Computed values

When monoclinic Sc2BaF8 in C2, monoclinic is calculated with r²SCAN, the C44 is 34.6 GPa, the C55 is 23.9 GPa, the C66 is 27.5 GPa, the C15 is -14.5 GPa, the C25 is -6.7 GPa and the C35 is 7.3 GPa. We ran r²SCAN on hexagonal La2B3Cl in P-6m2, hexagonal and found that its C11 is 179 GPa, its C12 is 39.3 GPa, its C13 is 39.5 GPa, its C33 is 107 GPa and its C44 is 37.1 GPa. When CaVP2O7 in P-1 is calculated with r2SCAN+U, the C11 is 182 GPa, the C12 is 37.7 GPa, the C13 is 52.1 GPa, the C22 is 221 GPa, the C23 is 37.2 GPa and the C33 is 109 GPa. When monoclinic SnBiSe3 in P21/m, monoclinic is calculated with r2SCAN+rVV10, the C11 is 52.5 GPa, the C12 is 26.3 GPa, the C13 is 24.6 GPa, the C22 is 67.0 GPa, the C23 is 26.5 GPa and the C33 is 64.2 GPa.